BBr3 + SiHCl → BBr2SiHBrCl (insertion, gas phase) | ωB97X-D3(BJ) | Hirshfeld charge on the B in the product 0.01 e | Hirshfeld charge on the Si in the product 0.24 e